Calculated properties

ScPt<sub>2</sub>Zn in I4/mmm
functional: PET-MAD-S 1.6 (machine-learned potential)
volume per atom: 15.7 Å^3/atom

pyrite-type GeN2 in Pa-3, at 20 GPa
functional: DFT (r2SCAN)
theoretical direct gap E<sub>g</sub>,dir: 4.252 eV

NbAgCo3Ni in R3m, +1.5% biaxial strain in the (0001) plane
functional: r²SCAN+SOC
magnetization M: 0.70 μ_B/atom

NaZnP in P-6m2
functional: MACE-MPA-0+D3(BJ) (machine-learned potential)
single-crystal elastic constant C44: 16.87 GPa
Poisson's ratio from the Hill-averaged bulk and shear moduli: 0.280